DFT results

With r2SCAN meta-GGA, we obtain for a freestanding 0.61-nm-thick (100)-oriented thin film of Al3Sc (Pm-3m, No. 221) (3 atomic layers, Al-terminated on both sides, ordered N adlayer of 6 atoms/nm² on the top surface) (remark: not checked against measurements) an E_ads per N atom (vs. ½ N2, negative = exothermic, ZPE excluded) of -1.17 eV.